Simulation summary

DLPNO-CCSD(T)/CBS//B3LYP-D4 plus ωB97M-V/SMD solvation gives the Si–Br bond-breaking reaction in water between HF and the Si(SiH3)3–Br cluster model of halogen-etched Si (3 added explicit waters, c(etchant) = 1 mol/L, along the associative path) (remark: this method missed its lab check; the change with temperature is unreliable) a log10 k (Eyring, per bond, k in s⁻¹, 80 °C, 1 M etchant) of 5.0.
PBE0-D3(BJ)/SMD//B3LYP-D4 predicts that the aqueous cleavage of the Al-N bond of Al(NH2)2(NH3)-NHAl(NH2)2(NH3) (a cluster model of AlN) by H3PO4 (3 further explicit waters, etchant at 1 mol/L, a path on which the metal first binds the new group) (remark: this method missed its lab check; the change with temperature is unreliable; the metal has fewer neighbors than in many solids, so may react far more easily than its film; the metal may hold too few waters; ωB97M-V's barriers on metals are below measured ones; forms with a further bridge, which can be much lower, were left out) has a log10 k (Eyring, per bond, k in s⁻¹, 80 °C, 1 M etchant) of 5.4 and a log10 k (Eyring, per bond, k in s⁻¹, 160 °C, 1 M etchant) of 6.9.
DLPNO-CCSD(T)/CBS//B3LYP-D4 plus ωB97M-V/SMD solvation predicts that acidic Si–O hydrolysis (cluster: Si(CH3)F2-OSiH3, model for: low-k SiCOH, etchant: aq. H3O⁺) (3 added explicit waters, c(etchant) = 1 mol/L, along the associative path) (remark: this method missed its lab check; the change with temperature is unreliable; probably too high, as the hydronium must stay beside the bond) has a log10 k (Eyring, per bond, k in s⁻¹, 80 °C, 1 M etchant) of -4.5 and a log10 k (Eyring, per bond, k in s⁻¹, 160 °C, 1 M etchant) of -3.2.
ωB97M-V/C-PCM//B3LYP-D4 predicts that the aqueous oxidation of the Si-C bond of Si(OH)2F-CH2SiH3 (a cluster model of SiC or SiCO) by H2O2 with F⁻ (3 further explicit waters, etchant at 1 mol/L, its parts already together, multistep oxidation) (remark: this method missed its lab check; the change with temperature is unreliable; probably too high, as this functional overestimates saddles with a long O-O bond) has a log10 of the Eyring rate constant per bond (s⁻¹) at 80 °C and 1 M preassociated etchant of -9.6.
ωB97M-V/C-PCM//B3LYP-D4 gives H3O⁺-mediated Si–O bond hydrolysis in Si(OH)2F–OSi(OH)3 (SiO2 cluster model) in aqueous solution (2 added explicit waters, c(etchant) = 1 mol/L, along the associative path) (remark: this method missed its lab check; the change with temperature is unreliable; probably too high, as the hydronium must stay beside the bond) a log10 k (Eyring, per bond, k in s⁻¹, 80 °C, 1 M etchant) of -1.9 and a log10 k (Eyring, per bond, k in s⁻¹, 160 °C, 1 M etchant) of -1.1.
PBE0-D3(BJ)/SMD//B3LYP-D4 gives B–O bond cleavage in B(OH)2-OSi(OH)3 (a borosilicate glass cluster model) by OH⁻ in aqueous solution (6 added explicit waters, c(etchant) = 1 mol/L, along the associative path) (remark: this method missed its lab check; the change with temperature is unreliable) a log10 k (Eyring, per bond, k in s⁻¹, 80 °C, 1 M etchant) of 6.6.
ωB97M-V/C-PCM//B3LYP-D4 gives the aqueous cleavage of the Si-O bond of Si(OH)3-OPO(OH)2 (a cluster model of phosphosilicate glass) by HO2⁻ (keeping its O-O bond) (3 further explicit waters, etchant at 1 mol/L, associative path) (remark: this method missed its lab check; the change with temperature is unreliable) a log10 k (Eyring, per bond, k in s⁻¹, 80 °C, 1 M etchant) of 2.3.
r²SCAN-D4/SMD//B3LYP-D4 gives the aqueous cleavage of the Si-Si bond of SiH(SiH3)2-SiH3 (a cluster model of silicon) by F⁻ (1 further explicit water, etchant at 1 mol/L, associative path) (remark: this method missed its lab check; the change with temperature is unreliable; with so few waters the barrier may be far off) a log10 k (Eyring, per bond, k in s⁻¹, 80 °C, 1 M etchant) of 0.1.
r²SCAN-D4/SMD//B3LYP-D4 gives H3O⁺-mediated Hf–O bond hydrolysis in HfF3–OHf(OH)3 (HfO2 cluster model) in aqueous solution (with 3 extra water molecules treated explicitly, 1 mol L⁻¹ etchant, via hydrolysis) (remark: this method missed its lab check; the change with temperature is unreliable; the metal has fewer neighbors than in many solids, so may react far more easily than its film; the metal may hold too few waters; ωB97M-V's barriers on metals are below measured ones; forms with a further bridge, which can be much lower, were left out) a log10 k (Eyring, per bond, k in s⁻¹, 80 °C, 1 M etchant) of 3.0 and a log10 k (Eyring, per bond, k in s⁻¹, 160 °C, 1 M etchant) of 4.8.
PBE0-D3(BJ)/SMD//B3LYP-D4 gives Ti–O bond cleavage in TiF3-OTi(OH)3 (a cluster model of TiO2) by HF in aqueous solution (with 3 extra explicit water molecules and 1 M etchant, route where the new group first attaches to the metal) (remark: this method missed its lab check; the metal has fewer neighbors than in many solids, so may react far more easily than its film; the metal may hold too few waters; ωB97M-V's barriers on metals are below measured ones; forms with a further bridge, which can be much lower, were left out) a log10 k (Eyring, per bond, k in s⁻¹, 25 °C, 1 M etchant) of 4.1.
r²SCAN-D4/SMD//B3LYP-D4 predicts that the reaction of H3PO4 in water that breaks the Si-O bond of SiH(CH3)2-OSiH3 (cluster model of a silylated oxide or low-k film) (3 extra explicit H2O, [etchant] = 1 M, direct route, no adduct) (remark: this method missed its lab check; the change with temperature is unreliable) has a log10 k (Eyring, per bond, k in s⁻¹, 80 °C, 1 M etchant) of -1.5 and a log10 k (Eyring, per bond, k in s⁻¹, 160 °C, 1 M etchant) of -0.6.
LC-ωPBE-D3(BJ)/SMD//B3LYP-D4 predicts that the oxidative attack of aqueous H2O2 on the Si–C bond of the Si(OSiH3)(OH)2-CH3 cluster used to model a low-κ organosilicate (1 M etchant, +3 explicit H2O, multi-step oxidation) (remark: this method missed its lab check; the change with temperature is unreliable) has a log10 k (Eyring, per bond, k in s⁻¹, 80 °C, 1 M etchant) of -17.7.
ωB97M-V/C-PCM//B3LYP-D4 predicts that aqueous-phase Si–F hydrolysis of Si(OH)3-F by H2O (model with 2 extra explicit waters, reacting associatively in pure water) (remark: this method missed its lab check; the change with temperature is unreliable) has a log10 k (Eyring, per bond, k in s⁻¹, 80 °C, pure water) of -1.6 and a log10 k (Eyring, per bond, k in s⁻¹, 160 °C, pure water) of -0.7.
ωB97M-V/C-PCM//B3LYP-D4 gives Si–H bond oxidation by peracetic acid (PAA) in water for the Si(SiH3)(SnH3)(OH)-H cluster model of SiGeSn (1 M etchant, +3 explicit H2O, multi-step oxidation) (remark: this method missed its lab check; the change with temperature is unreliable) a log10 k (Eyring, per bond, k in s⁻¹, 80 °C, 1 M etchant) of -4.8.
ωB97M-V/C-PCM//B3LYP-D4 gives H3O⁺-mediated W–O bond hydrolysis in WO2(OH)–OWO2OH (WO3 cluster model) in aqueous solution (no further explicit waters, etchant at 1 mol/L, hydrolysis) (remark: this method missed its lab check; the change with temperature is unreliable; rough, as its top isn't a saddle; the metal has fewer neighbors than in many solids, so may react far more easily than its film; the metal may hold too few waters; with so few waters the barrier may be far off; ωB97M-V's barriers on metals are below measured ones; forms with a further bridge, which can be much lower, were left out) a log10 k (Eyring, per bond, k in s⁻¹, 80 °C, 1 M etchant) of 1.8 and a log10 k (Eyring, per bond, k in s⁻¹, 160 °C, 1 M etchant) of 2.6.
r²SCAN-D4/SMD//B3LYP-D4 gives the rupture of the Si–N linkage upon OH⁻ attack on SiF3–N(SiH3)2 (a molecular model of silicon nitride) in aqueous media (4 added explicit waters, c(etchant) = 1 mol/L, along the associative path) (remark: this method missed its lab check; the change with temperature is unreliable; ωB97M-V's Si-N barriers are far below those from measured etch rates) a log10 k (Eyring, per bond, k in s⁻¹, 80 °C, 1 M etchant) of 2.8.
PBE0-D3(BJ)/SMD//B3LYP-D4 predicts that the aqueous reaction of HF2⁻ and NH4⁺ with Si(NHSiH3)(NH2)2-NH2 (a model cluster for Si3N4) that breaks the Si–N bond (associative route in 1 M pre-associated etchant with 3 extra explicit solvent waters) (remark: this method missed its lab check; the change with temperature is unreliable; ωB97M-V's Si-N barriers are far below those from measured etch rates) has a log10 of the Eyring rate constant per bond (s⁻¹) at 80 °C and 1 M preassociated etchant of 7.7.
r²SCAN-D4/SMD//B3LYP-D4 predicts that the aqueous HF + H3O⁺ etch step on an oxidized Hf nitride surface (cluster HfF3-NH2, Hf-N bond broken) (3 more waters included explicitly, 1 mol dm⁻³ etchant with its components already associated, metal first takes up the new ligand) (remark: this method missed its lab check; the change with temperature is unreliable; the metal has fewer neighbors than in many solids, so may react far more easily than its film; the metal may hold too few waters; ωB97M-V's barriers on metals are below measured ones) has a log10 of the Eyring rate constant per bond (s⁻¹) at 80 °C and 1 M preassociated etchant of 6.1.
LC-ωPBE-D3(BJ)/SMD//B3LYP-D4 gives Sn–O bond cleavage in Sn(OH)3-OSn(OH)3 (a cluster model of SnO2) by H3PO4 in aqueous solution (with 4 extra explicit water molecules and 1 M etchant, route where the new group first attaches to the metal) (remark: this method missed its lab check; the change with temperature is unreliable; rough, as its top isn't a saddle; the metal has fewer neighbors than in many solids, so may react far more easily than its film; the metal may hold too few waters; ωB97M-V's barriers on metals are below measured ones; forms with a further bridge, which can be much lower, were left out) a log10 k (Eyring, per bond, k in s⁻¹, 80 °C, 1 M etchant) of 6.8 and a log10 k (Eyring, per bond, k in s⁻¹, 160 °C, 1 M etchant) of 8.1.
r²SCAN-D4/SMD//B3LYP-D4 gives acidic Si–O hydrolysis (cluster: Si(CH3)(OH)2-OSiH3, model for: low-k SiCOH, etchant: aq. H3O⁺) (4 added explicit waters, c(etchant) = 1 mol/L, along the associative path) (remark: this method missed its lab check; the change with temperature is unreliable; probably too high, as the hydronium must stay beside the bond) a log10 k (Eyring, per bond, k in s⁻¹, 80 °C, 1 M etchant) of -0.4 and a log10 k (Eyring, per bond, k in s⁻¹, 160 °C, 1 M etchant) of 0.2.
LC-ωPBE-D3(BJ)/SMD//B3LYP-D4 gives the aqueous cleavage of the Ga-O bond of Ga(OH)2(H2O)-OGa(OH)2(H2O) (a cluster model of Ga2O3) by two HF (3 further explicit waters, etchant at 1 mol/L, its parts already together, a path on which the metal first binds the new group) (remark: this method missed its lab check; the change with temperature is unreliable; the metal has fewer neighbors than in many solids, so may react far more easily than its film; the metal may hold too few waters; ωB97M-V's barriers on metals are below measured ones; forms with a further bridge, which can be much lower, were left out) a log10 of the Eyring rate constant per bond (s⁻¹) at 80 °C and 1 M preassociated etchant of 6.6.
ωB97M-V/C-PCM//B3LYP-D4 predicts that the cleavage of the Ge-H bond of GeH2(SiH3)-H (a cluster model of SiGe) by OH⁻ with N(CH3)4⁺ in aqueous solution (explicit solvation by 3 extra waters, 1 molar etchant in preassociated form, direct channel, not via an adduct) (remark: this method missed its lab check; the change with temperature is unreliable; rough, as its top isn't a saddle; ωB97M-V's barriers for Ge and SiGe are far above those from measured etch rates) has a log10 of the Eyring rate constant per bond (s⁻¹) at 80 °C and 1 M preassociated etchant of -7.1.
PBE0-D3(BJ)/SMD//B3LYP-D4 predicts that the aqueous cleavage of the Si-O bond of Si(SiH3)3-OH (a cluster model of silicon) by water (helped by H3PO4) (3 extra explicit H2O, [etchant] = 1 M, direct route, no adduct) (remark: this method missed its lab check; the change with temperature is unreliable) has a log10 k (Eyring, per bond, k in s⁻¹, 80 °C, 1 M etchant) of -0.3 and a log10 k (Eyring, per bond, k in s⁻¹, 160 °C, 1 M etchant) of 0.2.
PBE0-D3(BJ)/SMD//B3LYP-D4 gives the aqueous cleavage of the Si-O bond of Si(OSiH3)(CH3)2-OSiH3 (a cluster model of a low-k organosilicate) by HF with HCl (3 further explicit waters, etchant at 1 mol/L, its parts already together, associative path) (remark: this method missed its lab check; the change with temperature is unreliable) a log10 of the Eyring rate constant per bond (s⁻¹) at 80 °C and 1 M preassociated etchant of -1.0.